DFT results

According to r2SCAN meta-GGA, Ca2Ag4In3 in Cmce has a free-carrier plasma energy without interband screening of 4.68 eV, a lowest unscreened intraband plasma energy over electric-field directions of 4.58 eV, a first (lowest) plasmon energy of 10.34 eV, a Q_LSP (−ε′/ε″) at 633 nm of 1.2, a total solar absorptance of an opaque surface of 25 % and a daylight transmittance of a 10 nm film of 34 %. At the r2SCAN meta-GGA level, tetragonal LaIn5Al in P4/mmm, no. 123 shows a free-carrier plasma energy without interband screening of 6.26 eV, a lowest unscreened intraband plasma energy over electric-field directions of 6.04 eV, a first (lowest) plasmon energy of 11.71 eV, a Q_LSP (−ε′/ε″) at 633 nm of 0.89, a total solar absorptance of an opaque surface of 25 % and a daylight transmittance of a 10 nm film of 23 %. According to r2SCAN+rVV10, cubic AuBi2 in Fm-3m, no. 225 has a free-carrier plasma energy without interband screening of 6.79 eV, a first (lowest) plasmon energy of 11.65 eV, a Q_LSP (−ε′/ε″) at 633 nm of 0.07, a total solar absorptance of an opaque surface of 32 %, a daylight transmittance of a 10 nm film of 12 % and an average interband ε₂ between 800 and 2500 nm of 20. At the r2SCAN meta-GGA level, Zr2BiS in R3m shows a free-carrier plasma energy without interband screening of 4.20 eV, a lowest unscreened intraband plasma energy over electric-field directions of 3.94 eV, a first (lowest) plasmon energy of 18.21 eV, a total solar absorptance of an opaque surface of 43 %, a daylight transmittance of a 10 nm film of 21 % and a hyperbolic window width of 0.00 eV. According to r2SCAN meta-GGA, Ru2Rh3 in C2/m has a free-carrier plasma energy without interband screening of 7.71 eV, a lowest unscreened intraband plasma energy over electric-field directions of 7.48 eV, a first (lowest) plasmon energy of 9.54 eV, a Q_LSP (−ε′/ε″) at 633 nm of 0.84, a total solar absorptance of an opaque surface of 18 % and a daylight transmittance of a 10 nm film of 7 %. At the r2SCAN meta-GGA level, hexagonal Y3Pt2CuIn3 in P-62m, no. 189 shows a free-carrier plasma energy without interband screening of 4.09 eV, a lowest unscreened intraband plasma energy over electric-field directions of 3.16 eV, a first (lowest) plasmon energy of 13.22 eV, a Q_LSP (−ε′/ε″) at 633 nm of 0.06, a total solar absorptance of an opaque surface of 43 % and a daylight transmittance of a 10 nm film of 25 %. At the r2SCAN meta-GGA level, SmIrIn in P-62m shows a free-carrier plasma energy without interband screening of 3.23 eV, a lowest unscreened intraband plasma energy over electric-field directions of 2.64 eV, a first (lowest) plasmon energy of 13.65 eV, a total solar absorptance of an opaque surface of 42 %, a daylight transmittance of a 10 nm film of 27 % and a hyperbolic window width of 0.00 eV. At the r2SCAN meta-GGA level, orthorhombic ScHf2Pd3 in Imma, no. 74 shows a free-carrier plasma energy without interband screening of 4.07 eV, a lowest unscreened intraband plasma energy over electric-field directions of 3.60 eV, a first (lowest) plasmon energy of 11.56 eV, a Q_LSP (−ε′/ε″) at 633 nm of 0.58, a total solar absorptance of an opaque surface of 40 % and a daylight transmittance of a 10 nm film of 50 %. At the r2SCAN meta-GGA level, tetragonal Sc2PdAg in P4/mmm, no. 123 shows a free-carrier plasma energy without interband screening of 6.02 eV, a lowest unscreened intraband plasma energy over electric-field directions of 5.92 eV, a first (lowest) plasmon energy of 11.36 eV, a Q_LSP (−ε′/ε″) at 633 nm of 0.67, a total solar absorptance of an opaque surface of 39 % and a daylight transmittance of a 10 nm film of 58 %. According to r2SCAN meta-GGA, orthorhombic YRh6Ga5 in Cmmm, no. 65 has a free-carrier plasma energy without interband screening of 3.71 eV, a lowest unscreened intraband plasma energy over electric-field directions of 3.47 eV, a first (lowest) plasmon energy of 18.19 eV, a total solar absorptance of an opaque surface of 49 %, a daylight transmittance of a 10 nm film of 26 % and a hyperbolic window width of 0.00 eV. According to r2SCAN meta-GGA, hexagonal Y3Mg3RhAu2 in P-62m, no. 189 has a free-carrier plasma energy without interband screening of 3.43 eV, a lowest unscreened intraband plasma energy over electric-field directions of 2.67 eV, a first (lowest) plasmon energy of 5.04 eV, a Q_LSP (−ε′/ε″) at 633 nm of 0.35, a total solar absorptance of an opaque surface of 37 % and a daylight transmittance of a 10 nm film of 33 %. At the r2SCAN meta-GGA level, rhombohedral Pt3AuSn6 in R-3m, no. 166 shows a free-carrier plasma energy without interband screening of 4.99 eV, a lowest unscreened intraband plasma energy over electric-field directions of 3.63 eV, a first (lowest) plasmon energy of 13.79 eV, a Q_LSP (−ε′/ε″) at 633 nm of 0.08, a total solar absorptance of an opaque surface of 35 % and a daylight transmittance of a 10 nm film of 18 %. At the r2SCAN meta-GGA level, hexagonal Nb5Pt3O in P63/mcm, no. 193 shows a free-carrier plasma energy without interband screening of 2.88 eV, a lowest unscreened intraband plasma energy over electric-field directions of 2.02 eV, a first (lowest) plasmon energy of 15.20 eV, a total solar absorptance of an opaque surface of 40 %, a daylight transmittance of a 10 nm film of 18 % and a hyperbolic window width of 0.00 eV. At the r2SCAN meta-GGA level, Sr2PdAu2 in C2/m shows a free-carrier plasma energy without interband screening of 3.40 eV, a lowest unscreened intraband plasma energy over electric-field directions of 2.94 eV, a first (lowest) plasmon energy of 7.52 eV, a Q_LSP (−ε′/ε″) at 633 nm of 0.03, a total solar absorptance of an opaque surface of 49 % and a daylight transmittance of a 10 nm film of 41 %. At the r2SCAN meta-GGA level, cubic Laves phase LaPt2 shows a free-carrier plasma energy without interband screening of 3.08 eV, a first (lowest) plasmon energy of 12.46 eV, a Q_LSP (−ε′/ε″) at 633 nm of 0.14, a total solar absorptance of an opaque surface of 41 %, a daylight transmittance of a 10 nm film of 23 % and an average interband ε₂ between 800 and 2500 nm of 46. At the r2SCAN meta-GGA level, Mg6Ga5Sn in Cmmm shows a free-carrier plasma energy without interband screening of 9.24 eV, a lowest unscreened intraband plasma energy over electric-field directions of 8.79 eV, a first (lowest) plasmon energy of 13.17 eV, a Q_LSP (−ε′/ε″) at 633 nm of 0.63, a total solar absorptance of an opaque surface of 17 % and a daylight transmittance of a 10 nm film of 18 %. According to r2SCAN meta-GGA, monoclinic La2Cu2Ga3 in C2/m, no. 12 has a free-carrier plasma energy without interband screening of 3.70 eV, a lowest unscreened intraband plasma energy over electric-field directions of 3.53 eV, a first (lowest) plasmon energy of 12.98 eV, a Q_LSP (−ε′/ε″) at 633 nm of 0.10, a total solar absorptance of an opaque surface of 39 % and a daylight transmittance of a 10 nm film of 22 %. At the r2SCAN meta-GGA level, rhombohedral ordered Ba0.75Sr0.25Pd2 in R3m, no. 160 shows a free-carrier plasma energy without interband screening of 2.15 eV, a first (lowest) plasmon energy of 8.06 eV, a total solar absorptance of an opaque surface of 50 %, a daylight transmittance of a 10 nm film of 23 %, a hyperbolic window width of 0.00 eV and an average interband ε₂ between 800 and 2500 nm of 19. According to r2SCAN meta-GGA, monoclinic Th2Re2Si2C in C2/m, no. 12 has a free-carrier plasma energy without interband screening of 1.73 eV, a lowest unscreened intraband plasma energy over electric-field directions of 1.51 eV, a first (lowest) plasmon energy of 17.09 eV, a total solar absorptance of an opaque surface of 50 %, a daylight transmittance of a 10 nm film of 22 % and a hyperbolic window width of 0.00 eV. At the r2SCAN meta-GGA level, tetragonal Sc4IrZn3 in P4/mmm, no. 123 shows a free-carrier plasma energy without interband screening of 4.52 eV, a lowest unscreened intraband plasma energy over electric-field directions of 4.22 eV, a first (lowest) plasmon energy of 13.25 eV, a Q_LSP (−ε′/ε″) at 633 nm of 0.11, a total solar absorptance of an opaque surface of 47 % and a daylight transmittance of a 10 nm film of 32 %. According to r2SCAN meta-GGA, hexagonal ZrAg2 in P6/mmm, no. 191 has a free-carrier plasma energy without interband screening of 5.22 eV, a lowest unscreened intraband plasma energy over electric-field directions of 4.74 eV, a first (lowest) plasmon energy of 9.14 eV, a Q_LSP (−ε′/ε″) at 633 nm of 0.23, a total solar absorptance of an opaque surface of 38 % and a daylight transmittance of a 10 nm film of 16 %. At the r2SCAN meta-GGA level, Ca2MgZn6 in P-3m1 shows a free-carrier plasma energy without interband screening of 5.61 eV, a lowest unscreened intraband plasma energy over electric-field directions of 5.05 eV, a first (lowest) plasmon energy of 11.18 eV, a Q_LSP (−ε′/ε″) at 633 nm of 2.0, a total solar absorptance of an opaque surface of 19 % and a daylight transmittance of a 10 nm film of 33 %. At the r2SCAN meta-GGA level, tetragonal Zr2VAu in P4/mmm, no. 123 shows a free-carrier plasma energy without interband screening of 3.26 eV, a lowest unscreened intraband plasma energy over electric-field directions of 3.06 eV, a first (lowest) plasmon energy of 13.71 eV, a total solar absorptance of an opaque surface of 45 %, a daylight transmittance of a 10 nm film of 24 % and a hyperbolic window width of 0.00 eV. At the r2SCAN meta-GGA level, tetragonal Zr2CrPd in P4/mmm, no. 123 shows a free-carrier plasma energy without interband screening of 4.67 eV, a first (lowest) plasmon energy of 12.81 eV, a Q_LSP (−ε′/ε″) at 633 nm of 0.02, a total solar absorptance of an opaque surface of 41 %, a daylight transmittance of a 10 nm film of 22 % and a hyperbolic window width of 0.00 eV.